## AgCuGa2Se2Te2 [C2]
PET-OMat-S+D3(BJ) (machine-learned potential) results
formation energy from the elements: -0.29 eV per atom

## NbBiO4 [Cmc2_1]
r2SCAN+rVV10 results
formation energy from the elements: -2.38 eV per atom

## PdNiCuTa [P2_1/m], 1/1 superlattice
PET-OMat-S (machine-learned potential) results
formation energy from the elements: -0.24 eV per atom

## GeBi2S2Te2 [Imm2]
DFT-PBEsol results
formation energy from the elements: -0.14 eV per atom

## Mn2WVTa4 [P4/mmm], 1/1 superlattice
mBEEF results
remark: doubtful: it includes the strain energy of another functional's geometry
formation energy from the elements: -0.07 eV per atom

## A15 PdTi3
vdW-DF3-opt1 results
remark: doubtful: it includes the strain energy of another functional's geometry
formation energy from the elements: -0.37 eV per atom

## TaHfO4 [P2/m]
r2SCAN+D3(BJ) results
formation energy from the elements: -3.02 eV per atom

## Ti4CdAu [P4/mmm], 1 + 1 superlattice
DFT-PBEsol results
formation energy from the elements: -0.23 eV per atom

## Au2W3Ta3 [R-3], 2/2 superlattice
DFT-HSE06 results
formation energy from the elements: 0.17 eV per atom

## NbTaAl [P63/mmc]
DFT-HSE06 results
remark: doubtful: it includes the strain energy of another functional's geometry
formation energy from the elements: -0.26 eV per atom

## Ru2Co2Cu2AlGa [P4mm], 1 + 1 superlattice
DFT-PBEsol results
formation energy from the elements: -0.02 eV per atom

## Ir2CaSrO6 [Amm2], 1/1 superlattice
SevenNet-l3i5 (machine-learned potential) results
formation energy from the elements: -1.65 eV per atom

## VTaTi2N2 [P4mm]
DFT (LDA) results
remark: doubtful: it includes the strain energy of another functional's geometry
formation energy from the elements: -1.38 eV per atom

## K6OS2 [P-3m1]
DFT-PBEsol results
formation energy from the elements: -1.04 eV per atom

## ordered Hf0.5Ti0.5Nb2 [Amm2], 1/1 superlattice
r2SCAN+SOC results
remark: doubtful: it includes the strain energy of another functional's geometry
formation energy from the elements: 0.07 eV per atom

## CdZnSb2P2 [Pm], 2/2 superlattice
DFT-PBEsol results
formation energy from the elements: 0.16 eV per atom

## Cu2LuGdSi2 [P-3m1], 1/1 superlattice
DFT-r2SCAN results
formation energy from the elements: -0.69 eV per atom

## LaCaSe2 [P4/mmm]
WC results
remark: doubtful: it includes the strain energy of another functional's geometry
formation energy from the elements: -2.00 eV per atom

## CuScSi [Pnma]
DFT-PBEsol results
formation energy from the elements: -0.71 eV per atom

## AuCoCaGe2 [I-4m2]
DFT-PBEsol results
formation energy from the elements: -0.39 eV per atom

## ordered AlSe0.5S0.5 [Cmmm], 1/1 superlattice
AM05 results
remark: doubtful: it includes the strain energy of another functional's geometry
formation energy from the elements: -0.56 eV per atom

## V3Ni [Pm-3n]
RPA@PBEsol results
remark: doubtful: it includes the strain energy of another functional's geometry
formation energy from the elements: -0.14 eV per atom

## Nb5V5Cr2 [Pmmm], 1 + 1 superlattice
optPBE-vdW results
remark: doubtful: it includes the strain energy of another functional's geometry
formation energy from the elements: 0.08 eV per atom

## ZrHfTeSe [Pm], 1/1 superlattice
vdW-DF-cx results
remark: doubtful: it includes the strain energy of another functional's geometry
formation energy from the elements: -0.97 eV per atom